According to MPB, on r2SCAN with the gap of HSE06, triclinic Ti2MgBi2PbO9 (space group P1, no. 1) has a minimum waveguide pitch (two guides, λ = 450 nm) of 589 nm.

At the MPB, on r2SCAN with the gap of HSE06 level, rutile TiO2 (space group P4_2/mnm, no. 136) shows a minimum waveguide pitch (two guides, λ = 450 nm) of 464 nm.

At the MPB, on r2SCAN with the gap of HSE06 level, rhombohedral BiCl3 (space group R-3c, no. 167) shows a minimum waveguide pitch (two guides, λ = 450 nm) of 568 nm.

According to MPB, on r2SCAN with the gap of HSE06, orthorhombic NbSbO4 (space group Pna2_1, no. 33) has a minimum waveguide pitch (two guides, λ = 450 nm) of 535 nm.